Computed values

According to PBEsol, a (100)-oriented TbIr2Si2 surface (P4/nmm) (t_film = 6.1 Å) has a mean NN distance of 2.485 angstrom, a height difference between the highest and lowest nuclei in the film of 4.290 angstrom and a closest atom–atom distance of 2.337 angstrom.
At the r2SCAN level, RuPt (C2/m) shows an a of 4.709 angstrom, a lattice parameter b of 2.721 angstrom and a length of lattice vector c of 9.155 angstrom.